Compound & Symmetry & System & Functional & Remark & Computed minimum direct band gap [eV] \\
\hline
half-Heusler ScAuSn & - & at p = 1.5 GPa & GGA-PBEsol & doubtful: the gap is so narrow that the bands may be crossed or inverted & 1.418 \\
AlSiP & P3m1 & -3% biaxial strain parallel to (0001) & HSE06 & - & 2.888 \\